Simulation summary

Calculations on rutile ZnF2 (+1.5% [001] uniaxial strain) with DFT-PBE yield an electron band mass of 0.43 m_e.
With CHGNet 0.3.0 (machine-learned potential), we obtain for PtNi3Si4 [#6] an average volume per atom of 13.0 Å^3/atom.
Calculations on TlInP2 [R3m] (+2% biaxial strain in the (11-20) plane, other dimensions held) with DFT-r2SCAN yield a ΔE vs. the undeformed cell of 9.186 meV per atom and a ⟨σ_∥⟩ (tension positive) of 2.649 GPa.
Calculations on Sn2Ge3S5 [C2/m] with MACE-MPA-0 (machine-learned potential) yield an arithmetic mean of the Voigt and Reuss shear moduli of 25.04 GPa, a Young's modulus (Voigt–Reuss–Hill average) of 65.11 GPa, a Poisson's ratio ν_H in the Hill approximation of 0.300, a polycrystalline longitudinal sound velocity of 4.369 km/s, an aggregate shear-wave velocity V_S of 2.336 km/s and a Debye temperature derived from elastic moduli of 276.1 K.